TaCs3O8 (space group I-42m, tetragonal), +3% biaxial strain in the (110) plane by DFT (r2SCAN) → a 7.463 Å, lattice parameter c 8.538 Å, crystallographic density Dx 4.950 g/cm^3, mean nearest-neighbour distance 1.928 Å, shortest Ta–X distance (X in the first shell) 2.010 Å, maximum distance from Ta to its first-shell neighbors 2.071 Å; vs experiment: unstrained TaCs3O8 (K3CrO8 type, I-42m): a = 7.38, c = 8.36 Å
ordered ZrNCl0.5Br0.5 (space group Pmm2, orthorhombic), +1.6% biaxial strain in the (001) plane by PBE+D3(BJ) → a 3.623 Å, unit-cell parameter b 4.182 Å, lattice parameter c 8.240 Å, crystallographic density Dx 4.335 g/cm^3, mean nearest-neighbour distance 2.335 Å, shortest N–X distance (X in the first shell) 2.155 Å